First-principles data

formula  space group  system  theory  work function [eV]
Zr2TiTe6  -  neutral Te vacancy (next to 2 Ti and 1 Zr) in a sheet, 27-atom cell  HSE06 hybrid DFT  4.75
GaMnB(110)  Cmmm, #65  film thickness 11.1 Å  HSE06 hybrid DFT  4.44